Simulation summary

| compound | space group | system | functional | result |
|---|---|---|---|---|
| WVS4 | P-6m2 | - | vdW-DF-C09 | density of states within about 0.4 eV of the Fermi level 0.330 states/eV per atom; spin polarisation near the Fermi level -14.97 %; largest spin moment on one atom 0.578 μB |
| C15 ScAl2 | - | substitutional Hf on the Sc site, 12.5% Hf doping | PBEsol | density of states within about 0.4 eV of the Fermi level 0.508 states/eV per atom |